{"compound": "hydroxylated monoclinic HfO2(-111) surface (2.3 terminal OH/nm², 2.3 bridging OH/nm²)", "system": "O atom (bonded to C, and to Hf of the surface; O-C 1.16 Å, O-surface Hf 2.50 Å) of intact adsorbed Co(CO)3(NO), coverage 0.76 × 10¹⁴ cm⁻²", "method": "PBEsol ΔSCF on r2SCAN+rVV10 geometries", "remark": "its lab check passed, but had no case like this; a bond of the surface opens", "E_B(O 1s) (adsorbate-free surface E_vac = 0, calibrated to one experimental line) [eV]": 538.33, "XPS chemical shift of O 1s from the substrate component [eV]": 2.99}